First-principles data

r2SCAN+rVV10 run on antiparallel bilayer of BN in Ab Ac stacking, sites lettered from the bottom, anions in capitals (remark: not checked against measurements) finished: energy relative to Ab Ba stacking = 24.63 meV per unit cell, interlayer spacing between the facing atomic planes = 3.544 Å